GGA-PBEsol predicts that Ga3As2Sb (Cmc2_1, no. 36) has a volume per atom of 24.5 Å³ per atom. r²SCAN+SOC predicts that RhTeS2 (C2/m, no. 12) (biaxial ε_∥ = +2.4%, (001) plane) has a volume per atom of 22.0 Å³ per atom.